Crystal & Space group & Method & Result \\
\hline
orthorhombic Pd$_2$Ag$_4$Sn & Cmmm & r2SCAN+rVV10 & density 10.81 g cm⁻³; decomposition energy ΔE$_d$ (compound minus competing phases) 47 meV atom⁻¹; cohesive energy E$_c$ 3.77 eV atom⁻¹; electronic DOS g(E$_F$) 0.32 per eV per atom \\
orthorhombic Cu$_9$O$_2$ & Immm & DFT (r2SCAN) & density 7.84 g cm⁻³; decomposition energy ΔE$_d$ (compound minus competing phases) 120 meV atom⁻¹; cohesive energy E$_c$ 3.86 eV atom⁻¹; electronic DOS g(E$_F$) 0.24 per eV per atom \\
Ti6Sn4W3MoO32 & P1 & DFT (r2SCAN) & density 6.06 g cm⁻³; decomposition energy ΔE$_d$ (compound minus competing phases) 48 meV atom⁻¹; cohesive energy E$_c$ 6.04 eV atom⁻¹ \\
triclinic Fe$_{12}$SbO$_4$(PO$_4$)$_7$ & P1 & r2SCAN+U & density 4.07 g cm⁻³; decomposition energy ΔE$_d$ (compound minus competing phases) 33 meV atom⁻¹ \\
trigonal InSb$_4$Te$_7$ & P$\bar{3}$m1 & r2SCAN+rVV10 & density 6.43 g cm⁻³; decomposition energy ΔE$_d$ (compound minus competing phases) 19 meV atom⁻¹; cohesive energy E$_c$ 2.78 eV atom⁻¹; electronic DOS g(E$_F$) 0.26 per eV per atom \\
tetragonal Ta$_{13}$W$_6$Pb & P4/mmm & r2SCAN+rVV10 & density 17.48 g cm⁻³; decomposition energy ΔE$_d$ (compound minus competing phases) 62 meV atom⁻¹; cohesive energy E$_c$ 8.11 eV atom⁻¹; electronic DOS g(E$_F$) 0.88 per eV per atom \\
Li16Zn8Al16Se37S2 & P1 & DFT (r2SCAN) & density 3.70 g cm⁻³; decomposition energy ΔE$_d$ (compound minus competing phases) 38 meV atom⁻¹; cohesive energy E$_c$ 3.60 eV atom⁻¹ \\
Re2AlGe & P4mm & DFT (r2SCAN) & density 13.80 g cm⁻³; decomposition energy ΔE$_d$ (compound minus competing phases) 148 meV atom⁻¹; cohesive energy E$_c$ 5.72 eV atom⁻¹; electronic DOS g(E$_F$) 0.34 per eV per atom \\
orthorhombic CsPt$_2$Te$_3$ & Pmmn & r2SCAN+rVV10 & density 8.03 g cm⁻³; decomposition energy ΔE$_d$ (compound minus competing phases) 146 meV atom⁻¹; cohesive energy E$_c$ 3.96 eV atom⁻¹; electronic DOS g(E$_F$) 0.46 per eV per atom \\
tetragonal Mn$_8$Co$_{13}$As$_8$ & I$\bar{4}$m2 & DFT (r2SCAN) & density 8.34 g cm⁻³; decomposition energy ΔE$_d$ (compound minus competing phases) 84 meV atom⁻¹; cohesive energy E$_c$ 3.99 eV atom⁻¹; electronic DOS g(E$_F$) 0.29 per eV per atom \\
triclinic LiAcMo$_6$Se$_6$S$_2$ & P$\bar{1}$ & r2SCAN+rVV10 & density 6.93 g cm⁻³; decomposition energy ΔE$_d$ (compound minus competing phases) 4 meV atom⁻¹; cohesive energy E$_c$ 4.99 eV atom⁻¹ \\
KNaAl2Te2S2 & C2/c & r2SCAN+rVV10 & density 3.10 g cm⁻³; decomposition energy ΔE$_d$ (compound minus competing phases) 46 meV atom⁻¹; cohesive energy E$_c$ 3.73 eV atom⁻¹ \\